Simulation summary

GGA-PBEsol run on Fe2O5 (space group C2/m) (remark: not the ground state) finished: mean distance from the Fe site to its 6 nearest neighbours = 1.819 Å
GGA-PBEsol run on Fe2MgO3 (space group C2/m) (remark: not the ground state) finished: mean distance from the Fe site to its 6 nearest neighbours = 2.130 Å